With RPBE//rev-vdW-DF2, we obtain for the decomposition of HCHO* into CH2* and O* over Ru(0001) with MeCp preadsorbed at 1.9 × 10¹⁴ cm⁻² (1.59 nm² of surface per periodic cell) (remark: not checked against measurements) a reaction energy (each species adsorbed separately) of -0.93 eV. Calculations on a Ga atom (neighbours O at 1.94, 1.95, 1.98, 1.98 and 1.99 Å; H at 1.83 Å; nearest metal In at 2.86 Å; 1.83 Å from the defect) at an O vacancy holding one H (charge +1; as H on metal; the missing O was bonded to 2 In and 1 Ga; nearest metals In at 1.9 Å, Ga at 2.0 Å, In at 2.5 Å, In at 3.4 Å and In at 3.4 Å) in a-InGaO (In:Ga = 2:1) with DFT-r2SCAN (remark: not checked against measurements; a learned potential made the glass; without the cell's charged background, about 0.2 eV higher per unit of positive charge; with the core hole its sign may differ) yield an initial-state Ga 1s binding-energy shift (relative to its element's mean in the defect-free film) of -0.19 eV and an initial-state Ga 1s binding-energy shift (relative to the same atom without the defect) of 0.51 eV. With LAK on r²SCAN geometries, we obtain for a Ga atom (bonded to 5 O; 3.59 Å from the defect) at an O vacancy (charge 0; the missing O was bonded to 1 In, 2 Ga and 1 Zn; nearest metals In at 1.6 Å, Ga at 1.7 Å, Ga at 2.3 Å, Zn at 2.8 Å and Ga at 3.4 Å) in amorphous In-Ga-Zn oxide (In:Ga:Zn = 2:3:1) (remark: such values missed their lab check; a learned potential made the glass) a quadrupole coupling C_Q of ⁷¹Ga of 12.5 MHz. With ωB97X-D3(BJ), we obtain for the SiH2I2 + In(CH3)3 → SiHI2CH3 + InH(CH3)2 ligand-exchange transition state in the gas phase (singlet-state reaction) a In-H distance (forming bond) of 2.01 Å and a In-H Mayer bond order (forming bond) of 0.24. Calculations on an In atom (neighbours O at 2.02, 2.10, 2.11, 2.12 and 2.33 Å; nearest metal In at 3.09 Å; 4.46 Å from the defect) at an O vacancy (charge +1; the missing O was bonded to 3 In; nearest metals In at 2.2 Å, In at 2.3 Å, In at 2.8 Å, Zn at 3.6 Å and In at 3.7 Å) in amorphous 10:1:1 indium-gallium-zinc oxide with LAK on r²SCAN geometries (remark: a learned potential made the glass; it may ionize in a larger cell; this form is never the stable one in HSE06) yield a net s spin on the atom (in its PAW sphere) of 0.003 electrons, a net p spin on the atom (in its PAW sphere) of 0.002 electrons and a net d spin on the atom (in its PAW sphere) of 0.001 electrons. With r²SCAN+rVV10, we obtain for Mg-Ti co-doped h-BN-like AlN (8.33% Mg, 8.33% Ti of cation sites), constrained to be planar (Al40Mg4Ti4N48 SQS supercell, one configuration, coherent with wurtzite (0001) at +3% biaxial strain) a mean Bader charge of Al of 2.53 e, a mean Bader charge of Mg of 1.70 e, a mean Bader charge of Ti of 2.06 e and a mean Bader charge of N of -2.42 e. Calculations on Cu on Ga's site next to Si on Ga's site in zinc-blende GaAs [F-43m] (charge -1, Cs symmetry, local vibrational mode: the 2nd highest of 3) with DFT-r2SCAN yield an isotope shift of the harmonic wavenumber (³⁰Si in place of ²⁸Si at the defect's Si) of -9.9 cm-1. With r²SCAN molecular dynamics, we obtain for one impact of a neutral 25 eV Ar atom on bare Ge(100), with buckled dimers (p(2×2)) (incident along the normal, aimed at a point 0.1 Å from the highest Ge atom, on a line that passes 0.10 Å from Ge at the top and 1.87 Å from Ge 1.6 Å below the top, slab at 0 K, depths below the host's highest atom, negative above it) (remark: one trajectory, not a mean) a kinetic energy of the projectile (at 54.9 fs) of 1.88 eV and a kinetic energy of the projectile (at 74.8 fs) of 1.91 eV. With ωB97X-D3(BJ), we obtain for the reactant-side complex in the gas-phase protolytic ligand exchange MoBr4 + HN(CH3)2 → Mo(N(CH3)2)Br3 + HBr (in the S = 1 spin state) a H-Br distance (bond that the reaction forms) of 3.05 Å and a H-Br Mayer bond order (bond that the reaction forms) of 0.00. With r²SCAN molecular dynamics, we obtain for one impact of a neutral 25 eV Ar atom on H/Si(100)-(2×1) at 1 ML, one H on every dimer atom, with 6.8 per nm² of the H exchanged for F (at the instant of maximum force on the projectile, normal incidence onto a 0 K slab, aimed 0.1 Å from the highest Si, flight line 0.59 Å from F (1.5 Å above the top) and 0.10 Å from Si (at the top)) (remark: one trajectory, not a mean) a force on the projectile of 26.4 eV/Å, a distance from the projectile to the nearest F atom of 1.59 Å, a depth of the projectile (below the host's highest atom, negative above it) of -2.63 Å and a kinetic energy of the projectile of 11.22 eV. Calculations on a complex of a vanadium-for-silicon substitution and a boron-for-silicon substitution in 4H-carborundum [P63mc, hexagonal] (4H polytype, charge -1, spin 1/2, on the hexagonal site of Si and the quasi-cubic site of Si, about C1 symmetry, nucleus: C with 1 B at 1.73 Å, 2 Si at 1.87 to 1.88 Å and 1 V at 1.95 Å, 1.95 Å from the atom with the most spin) with DFT-HSE06 yield an isotropic ¹³C hyperfine coupling a of -20.0 MHz, an axial ¹³C hyperfine coupling b (A∥ = a + 2b) of 1.87 MHz, a net spin on the atom (in its Voronoi cell) of -0.029 electrons, a net s spin on the atom (in its PAW sphere) of -0.004 electrons and a net p spin on the atom (in its PAW sphere) of -0.025 electrons. Calculations on an O atom (bonded to 4 In at 2.14 to 2.20 Å) in glassy In2O3 (undefected host, quenched structure no. 7) with r²SCAN with semicore states (remark: such values missed their lab check; a learned potential made the glass) yield a quadrupole coupling C_Q of ¹⁷O of 2.55 MHz. Calculations on ZrO2:(Ge,Ti) in the polar Pca2₁ phase, on 6.25% and 6.25% of cation sites respectively (0 GPa, Zr28Ge2Ti2O64 quasirandom supercell, single configuration, single domain, 1-axis on the long axis, 3-axis on the polarization vector as defined from cubic fluorite) with DFT (LDA) (remark: not checked against measurements) yield an elastic constant C11 of 315 GPa, an elastic constant C22 of 369 GPa, an elastic constant C33 of 372 GPa, an elastic constant C23 of 125 GPa, an elastic constant C13 of 99 GPa and an elastic constant C12 of 122 GPa. Calculations on AlH2(N(CH3)2) on RuAl(110) terminated by both Al and Ru with r²SCAN+rVV10//rev-vdW-DF2 (remark: the same calculation in rev-vdW-DF2 missed its lab check on binding energies; the slab's lower magnetic state isn't used) yield a harmonic free energy of adsorption at 10 Pa (200 °C) of -3.09 eV, a harmonic free energy of adsorption at 10 Pa (300 °C) of -2.84 eV and a harmonic free energy of adsorption at 10 Pa (400 °C) of -2.60 eV. With optB88-vdW//rev-vdW-DF2, we obtain for the hfac (hexafluoroacetylacetonate) H-loss step Ir(hfac)(CO)2* → Ir(CF3C(O)CC(CF3)O)(CO)2* + H* on Ir(211) precovered with 7.7 NH per nm² (1.82 nm² cell, hfac: hexafluoroacetylacetonate) (remark: the same calculation in rev-vdW-DF2 missed its lab check on clean surfaces' barriers; the barrier may be far too high, as the path may not begin at the reactant's lowest pose) an energy of the transition state relative to the gas-phase reactant of -0.10 eV. With PBEsol on HSE06 geometries, we obtain for a scandium-for-hafnium substitution (Sc_Hf) in hafnium zirconate [Pc, monoclinic] (polar orthorhombic phase, Hf and Zr in alternate (001) planes, charge 0, spin 1/2, about C1 symmetry, nucleus: O with 1 Hf at 2.02 Å, 1 Zr at 2.12 Å and 1 Sc at 2.16 Å, 2.69 Å from the atom with the most spin) (remark: a lower, rearranged state exists) an isotropic ¹⁷O hyperfine coupling a of -5.06 MHz, an axial ¹⁷O hyperfine coupling b (A∥ = a + 2b) of -14.1 MHz and a net spin on the atom (in its Voronoi cell) of 0.091 electrons. With r²SCAN on r²SCAN+rVV10 geometries, we obtain for an N atom (in a molecule with no bond to the surface; bonded to 2 C and Si; accepting an H bond from O) of intact adsorbed trimethyl(pyrrolidino)silane on hydroxylated α-Al2O3(0001), with 15.3 bridging OH per nm² (coverage 0.73 per nm²) a Bader charge of N (ground state) of -1.48 e, a Bader charge of N (with the core hole, counting its charge) of -1.30 e and an adsorbate's gain of Bader electrons with the core hole (which overstates the charge transfer) of 0.08. Calculations on Zr on Ta's site in amorphous Ta4N (mean over sites) with DFT-r2SCAN (remark: not checked against measurements; a learned potential made the glass; only 2 sites gave a value; sites were chosen for an easy hop of the host's atom) yield a binding energy to a neighbouring Ta vacancy (positive if they attract) of 0.51 eV. With ωB97M-V/SMD//B3LYP-D4, we obtain for aqueous Si-O bond rupture in the Si(OH)3-OSi(NH2)3 cluster model of Si oxynitride with HF2⁻ as the etching species (microsolvated by 3 extra waters, 1 mol/L etchant, associative route) (remark: this method missed its lab check) a Gibbs energy of the reactant complex relative to the separated reactants (25 °C) of -11.5 kJ/mol, a Gibbs energy of the first transition state relative to the separated reactants (Si-F forms, 25 °C) of 29.0 kJ/mol, a Gibbs energy of the intermediate relative to the separated reactants (adduct, 25 °C) of 12.6 kJ/mol, a Gibbs energy of the second transition state relative to the separated reactants (Si-O breaks, 25 °C) of 30.2 kJ/mol and a Gibbs energy of the product complex relative to the separated reactants (25 °C) of 11.1 kJ/mol. With HISS, we obtain for the vacancy-aluminum pair (v_O–Al_Hf) in m-hafnium dioxide (O site, CN = 4 (Hf), d_avg = 2.20 Å, M = 1 μB (q = 0), 0 μB (q = -1), metastable at q = 0) (remark: such values missed their lab check) a relaxation energy (charge 0, from the geometry of charge -1) of 1.07 eV, a Huang Rhys factor (charge 0, from the geometry of charge -1) of 31, an effective phonon energy (charge 0, along the 0/-1 configuration coordinate) of 29 meV, a relaxation energy (charge -1, from the geometry of charge 0) of 1.05 eV, a Huang Rhys factor (charge -1, from the geometry of charge 0) of 30 and an effective phonon energy (charge -1, along the 0/-1 configuration coordinate) of 29 meV. With HSE06 on r²SCAN geometries, we obtain for an O atom (bonded to 3 In and 1 Zn; 2.59 Å from the defect) at an O vacancy holding two H (charge 0; as two H on metals; the missing O was bonded to 4 In; nearest metals In at 2.1 Å, In at 2.2 Å, In at 2.4 Å, In at 2.6 Å and In at 3.8 Å) in amorphous 3:1:1 indium-gallium-zinc oxide (remark: such values missed their lab check; a learned potential made the glass; the structure isn't a minimum in HSE06) a quadrupole coupling C_Q of ¹⁷O of 2.49 MHz. Calculations on the yttrium-yttrium pair (Y_Ti–Y_Ti) in anatase titanium(IV) oxide [I41/amd, tetragonal] (charge -1, spin 1/2, about C1 symmetry, nucleus: O with 3 Ti at 1.91 to 2.01 Å, 2.59 Å from the atom with the most spin) with PBEsol on HSE06 geometries yield an isotropic ¹⁷O hyperfine coupling a of -11.0 MHz, an axial ¹⁷O hyperfine coupling b (A∥ = a + 2b) of -13.3 MHz, a quadrupole coupling eQVzz/h of ¹⁷O of 1.27 MHz and a net spin on the atom (in its Voronoi cell) of 0.084 electrons. With DFT-r2SCAN, we obtain for the nitrogen-nitrogen pair (N_O–N_O) in rutile germanium oxide [P42/mnm, tetragonal] (charge -1, C1 symmetry, atom: the defect's N with the shorter distance to its nearest Ge, with 3 Ge as neighbours) a single-atom (Einstein) wavenumber (stiffest axis, with all other atoms held) of 893 cm-1, a single-atom (Einstein) wavenumber (middle axis, with all other atoms held) of 739 cm-1 and a single-atom (Einstein) wavenumber (softest axis, with all other atoms held) of 387 cm-1. Calculations on an O atom (bonded to 1 Ta at 2.10 Å and 3 Hf at 2.12 to 2.34 Å; 2.6 Å from the defect's centre; 2.0 Å into the amorphous HfO2 from the electrode's outer plane) at an O vacancy (2.0 Å into the amorphous HfO2 from the electrode's outer plane) in a stack of metal-insulator-metal stack (amorphous HfO2, TaN(001) electrodes, O excess of 4.8 atoms/nm²) with PBEsol ΔSCF on r²SCAN geometries (remark: atoms' shifts narrowly missed their lab check; one small model of the interface; the stack has a lower, rebuilt form; includes a wider rearrangement of the stack; atoms move off their sites; the oxide's binding energies are probably too high) yield a core-level O 1s binding energy (from the Fermi level, calibrated to one measured line) of 531.21 eV. Calculations on wz-AlN:Mg,Ge with 16.7% Mg and 16.7% Ge as percentages of all cation sites (cell relaxed to zero stress, single Al32Mg8Ge8N48 SQS, lowest-energy polarization inversion path found with no imposed uniformity, 48 f.u.) with DFT (LDA) (remark: not checked against measurements) yield a switching barrier of 82.4 meV per formula unit. With DFT-r2SCAN, we obtain for H at a regular As–As bond near the interface of Al2O3 on GaAs(001) with an As-terminated surface (1.0 Å into the GaAs from its upper (001) interface with Al2O3, arsenic-terminated (interface 1)) (remark: one site in one model; includes a wider rearrangement of the stack; the same calculation in HSE06 missed its lab check) a transition level above valence band of GaAs (+1/-1) of 0.02 eV. With harmonic transition-state theory on r²SCAN+rVV10//rev-vdW-DF2, we obtain for the reaction C2H6* → C2H5* + H* on Si-terminated Mo5Si3(110) (remark: the same calculation in rev-vdW-DF2 missed its lab check on barriers; the barrier may be too low, as DFT didn't follow the whole path) a log10 of the forward rate constant in s⁻¹ (200 °C) of 0.8, a log10 of the forward rate constant in s⁻¹ (300 °C) of 2.5, a log10 of the forward rate constant in s⁻¹ (400 °C) of 3.7, a log10 of the backward rate constant in s⁻¹ (300 °C, per site at unit coverages) of 1.0 and a log10 of the reaction probability per collision from the gas (300 °C) of -9.1. Calculations on atomic Cu_ads on the (100) face of titanium(III) nitride [Fm-3m, cubic] (bulk-terminated stepped (501) surface with steps along [010] and 10.5 Å wide terraces, Cu adsorbed at the terrace centre at one atom per 8.4 Å of step, bonded to 1 N and 3 Ti of the terrace) with RPBE on rescaled PBEsol geometries (remark: not checked against measurements) yield an energy relative to its best terrace site of 0.10 eV. With ωB97M-V/SMD//B3LYP-D4, we obtain for the Si–C cleavage reaction Si(OH)2F–CH3 + 2 HF in water (cluster model of low-k OSG) (3 additional explicit water molecules, 1 M preassociated etchant, associative pathway) (remark: this method missed its lab check) a Gibbs energy of the reactant complex relative to the separated reactants (25 °C) of 20.2 kJ/mol, a Gibbs energy of the first transition state relative to the separated reactants (Si-F forms, 25 °C) of 55.3 kJ/mol, a Gibbs energy of the first intermediate relative to the separated reactants (adduct, 25 °C) of 41.0 kJ/mol, a Gibbs energy of the second transition state relative to the separated reactants (Si-F forms and 2 H transfers, 25 °C) of 92.4 kJ/mol, a Gibbs energy of the second intermediate relative to the separated reactants (adduct, 25 °C) of 24.3 kJ/mol and a Gibbs energy of the third transition state relative to the separated reactants (Si-C breaks and H transfer, 25 °C) of 138.2 kJ/mol. With r²SCAN+rVV10, we obtain for the band of the symmetric Ga-C stretch of CH3 bonded to Ga (mixed with the Ga-O stretch of O bonded to Ga and Si; motion of the slab's own bonds; 2 modes per cell) at the reacting site after the step O-SiMe3* + GaMe3 → O-GaMe2* + SiMe4 (earlier: SiMe3(NMe2) binds at O-H and loses NMe2 as HNMe2) on hydroxylated α-cristobalite SiO2(101) (single silanols, 4.9 OH/nm²) (cell covering 1.6 square nanometres) (remark: not checked against measurements; the product may have lower forms; less sure, as it couples to atoms that were held) an infrared intensity (per cell, field normal to the surface) of 9.0 km/mol. Calculations on a Ga vacancy near the interface of Al2SiO5 on GaN(0001) (3.5 Å into the GaN from interface 1, the Ga face, (0001), of GaN against Al2SiO5, at a site bonded to 4 N) with TASK (remark: one site in one model; the same calculation in HSE06 missed its lab check) yield an effective correlation energy U (charge -1) of 0.38 eV and an effective correlation energy U (charge -2) of 0.56 eV. Calculations on a Si atom (in Cl2Si; bonded to 2 Cl, and to 3 Pt of the surface) of reacted Si2Cl6 (split into Cl3Si (on Pt), Cl2Si (on Pt) and Cl (on Pt)) on bare Pt(111) surface (adsorbate coverage of 0.94 per nm²) with r²SCAN ΔSCF on r²SCAN+rVV10 geometries (remark: not checked against measurements; other products may be lower) yield a core-level Si 2p3/2 binding-energy shift (relative to Si bonded to 3 Cl and Si in gaseous Si2Cl6, after adding the adsorbate-free surface's work function) of -2.67 eV, an initial-state part of the Si 2p3/2 shift (relative to Si bonded to 3 Cl and Si in gaseous Si2Cl6, after adding the adsorbate-free surface's work function) of -0.06 eV and a final-state (screening) part of the Si 2p3/2 shift (relative to Si bonded to 3 Cl and Si in gaseous Si2Cl6, after adding the adsorbate-free surface's work function) of -2.61 eV.